First-principles data

compound, space group, system, theory, remark, result
ordered Hf₀.₅Zr₀.₅O₂, Pc, "Ag replacing Hf, polar orthorhombic phase, Hf and Zr in alternate (001) planes, charge +1, spin 1, about C1 symmetry, nucleus: O with 2 Hf at 2.13 to 2.30 Å, 2 Zr at 2.15 to 2.30 Å and 1 O at 2.35 Å, 2.35 Å from the atom with the most spin", PBEsol on HSE06 geometries, "a lower, rearranged state exists", ¹⁷O A_iso -8.84 MHz; uniaxial hyperfine constant b of the oxygen-17 nucleus (A∥ = a + 2b) -12.2 MHz; oxygen-17 quadrupole coupling constant (QCC) 2.06 MHz; Voronoi spin population of the atom 0.153 electrons
θ-Al₂O₃, -, "N replacing O complexed with Si replacing Al, charge +1, spin 1/2, on the Al site with 4 O at a mean 1.77 Å and the O site with 3 Al at a mean 1.79 Å, about C1 symmetry, nucleus: O with 3 Al at 1.76 to 1.88 Å, 2.73 Å from the atom with the most spin", DD-PBE0 on HSE06 geometries, -, ¹⁷O A_iso -2.00 MHz; uniaxial hyperfine constant b of the oxygen-17 nucleus (A∥ = a + 2b) -2.59 MHz; oxygen-17 quadrupole coupling constant (QCC) 2.96 MHz; Voronoi spin population of the atom 0.012 electrons
monoclinic ZrO2, P21/c, "F on O's site next to Ti on Zr's site, charge -1, spin 1, on the O site with 3 Zr at a mean 2.09 Å, about C1 symmetry, nucleus: O with 2 Zr at 1.99 to 2.07 Å and 1 Ti at 2.14 Å, 2.14 Å from the atom with the most spin", PBEsol on HSE06 geometries, -, ¹⁷O A_iso 3.80 MHz; uniaxial hyperfine constant b of the oxygen-17 nucleus (A∥ = a + 2b) 0.54 MHz; oxygen-17 quadrupole coupling constant (QCC) -0.96 MHz; Voronoi spin population of the atom 0.036 electrons
polar orthorhombic HfO₂, Pca2₁, "W replacing Hf, charge -1, spin 3/2, about C1 symmetry, nucleus: O with 3 Hf at 2.10 to 2.23 Å and 1 W at 2.23 Å, 2.23 Å from the atom with the most spin", HSE06, the electron may be partly the host's own, ¹⁷O A_iso -4.45 MHz; uniaxial hyperfine constant b of the oxygen-17 nucleus (A∥ = a + 2b) 1.38 MHz; oxygen-17 quadrupole coupling constant (QCC) -1.73 MHz; asymmetry parameter of the electric-field-gradient (EFG) tensor 0.42; Voronoi spin population of the atom 0.071 electrons; spin-up minus spin-down s occupation in the atom's PAW sphere 0.001 electrons